Simulation summary

Pt5In (C2/m, monoclinic) by DFT-r2SCAN → Fermi-level density of states g(E_F) in the presence of SOC 0.86 per eV per atom
Rb2PaO4 (I4/mmm) by DFT-r2SCAN → Fermi-level density of states g(E_F) in the presence of SOC 0.46 per eV per atom
La2RhIrAl4 (Amm2, orthorhombic) by DFT-r2SCAN → Fermi-level density of states g(E_F) in the presence of SOC 0.60 per eV per atom, cohesive energy E_c including the spin-orbit interaction 5.07 eV atom⁻¹
Y2Pt2Si (C2/c, monoclinic) by DFT-r2SCAN → Fermi-level density of states g(E_F) in the presence of SOC 0.53 per eV per atom, cohesive energy E_c including the spin-orbit interaction 5.82 eV atom⁻¹
IrAlSi (Amm2, orthorhombic) by DFT-r2SCAN → Fermi-level density of states g(E_F) in the presence of SOC 0.27 per eV per atom, cohesive energy E_c including the spin-orbit interaction 5.52 eV atom⁻¹
La2RhCuAu (P21/m) by DFT-r2SCAN → Fermi-level density of states g(E_F) in the presence of SOC 0.69 per eV per atom
Ag3PuCl8 (C2/m) by r2SCAN+rVV10 → Fermi-level density of states g(E_F) in the presence of SOC 0.55 per eV per atom
Pd2AlBi (P4/mmm, tetragonal) by DFT-r2SCAN → Fermi-level density of states g(E_F) in the presence of SOC 0.33 per eV per atom
CoRh2Ir (Pmmm, orthorhombic) by DFT-r2SCAN → Fermi-level density of states g(E_F) in the presence of SOC 1.15 per eV per atom, cohesive energy E_c including the spin-orbit interaction 5.36 eV atom⁻¹
BaCuMnTe3 (Cmcm, orthorhombic) by r2SCAN+rVV10 → Fermi-level density of states g(E_F) in the presence of SOC 0.48 per eV per atom
PdAu14Sb (Amm2) by DFT-r2SCAN → Fermi-level density of states g(E_F) in the presence of SOC 0.35 per eV per atom
Ta3MoCo2 (Fmm2, orthorhombic) by DFT-r2SCAN → Fermi-level density of states g(E_F) in the presence of SOC 0.76 per eV per atom